ZrFe10Si2 (C2/m) was studied in DFT (LDA), where its density of states within about 0.4 eV of the Fermi level equals 0.813 states/eV per atom, its spin polarisation near the Fermi level equals -17.10 % and its largest spin moment on one atom equals 2.465 μB.
Within DFT-HSE06, the (010) surface of Pb4SnS4Se (Cm) (8.4 Å film) is found to have a calculated band gap of 1.79 eV.
A (11-20)-oriented film of C2 Ti1 V1 (~7 Å thick, indexed on the ordered crystal's axes) was studied in DFT-HSE06, where its density of states within about 0.2 eV of the Fermi level equals 0.162 states/eV per atom, its spin polarisation near the Fermi level equals 47.55 % and its largest spin moment on one atom equals 1.163 μB.
Within SevenNet-0 (machine-learned potential), Al8 Mo2 Nb1 (C2/m, No. 12) is found to have a shear modulus (Hill average) of 28.06 GPa, a Young's modulus (Hill average) of 79.24 GPa, a Poisson's ratio (Hill average) of 0.412, a longitudinal speed of sound in a polycrystal of 6.208 km/s, a transverse speed of sound in a polycrystal of 2.400 km/s and an elastic Debye temperature of 324.9 K.